DFT results

According to DD-PBE0 on HSE06 geometries, Li on C's site in C (Fd-3m) (charge +1, spin 1, about C3v symmetry, nucleus: C with 4 C at 1.54 to 1.55 Å, 2.36 Å from the atom with the most spin, mean of 3 alike) (remark: may be spin-contaminated) has an isotropic ¹³C hyperfine coupling constant of 13.4 MHz, an anisotropic ¹³C HFC A_aniso (A∥ = A_iso + 2A_aniso) of 2.83 MHz and a site spin magnetisation (Voronoi-cell integration) of 0.040 electrons.
According to HSE06, B on C's site next to Mg on Si's site in 4H-SiC (P63mc) (4H polytype, charge 0, spin 1/2, on the hexagonal site of Si and the quasi-cubic site of C, about C1 symmetry, nucleus: C with 3 Si at 1.83 to 1.85 Å and 1 Mg at 2.07 Å, 3.43 Å from the atom with the most spin) (remark: this charge is never the stable one) has an isotropic ¹³C hyperfine coupling constant of 12.6 MHz, an anisotropic ¹³C HFC A_aniso (A∥ = A_iso + 2A_aniso) of 10.9 MHz, a site spin magnetisation (Voronoi-cell integration) of 0.107 electrons, a spin-up minus spin-down s occupation in the atom's PAW sphere of 0.004 electrons and a Np↑ − Np↓ in the atom's PAW sphere of 0.061 electrons.